[r²SCAN+rVV10] (0001) surface of ruthenium with every fcc hollow occupied by one hydrogen atom, surface Ru atom (bonded to 3 H and 9 Ru, and to Al of the adsorbate; 0.1 Å above the adsorbate-free surface's top heavy atom; one of 2 alike) beside intact adsorbed AlHMe2, coverage 0.99 × 10¹⁴ cm⁻² (remark: a bond of the surface opens): shortest Ru-H bond distance = 1.69 Å, d_max(Ru–H) = 1.82 Å, lower end of the Ru–Ru bond-length range = 2.67 Å, maximum Ru–Ru bond length = 2.74 Å, bond length between surface Ru and adsorbate Al = 2.70 Å